DFT results

PBEsol predicts that the (112̄0) surface plane of Mo-Ru compound MoRu in P6̄m2 (6.8 Å thick) has an average nearest-neighbor distance of 2.580 Å, a distance between the top and bottom atomic planes of the slab of 5.287 Å and a minimum nearest-neighbour distance of 2.551 Å.